Calculated properties

N on O's site near the interface of amorphous HfO2 on amorphous InGaZn4O7 (2.7 Å into the amorphous InGaZn4O7 from interface 1) was studied in HSE06 (remark: one site in one model; includes a wider rearrangement of the stack; this method missed its lab check), where its trap energy E_T − E_V for the +3/+2 transition, with respect to the a-InGaZn4O7 valence band equals 1.47 eV.
interstitial H near the interface of amorphous Al2O3 on amorphous InGaZn4O7 (1.5 Å into the amorphous Al2O3 from interface 2, bonded to 1 O at charge +1, bonded to 2 Al at charge -1) was studied in HISS (remark: one site in one model; one charge is only metastable; its depth differs with its charge; the same calculation in HSE06 missed its lab check), where its trap energy E_T − E_V for the +1/0 transition, with respect to the a-InGaZn4O7 valence band equals 5.98 eV and its trap energy E_T − E_V for the +1/-1 transition, with respect to the a-InGaZn4O7 valence band equals 3.98 eV.